1. PbSi7 (P3m1): LDA density of states within about 0.2 eV of the Fermi level 0.185 states/eV per atom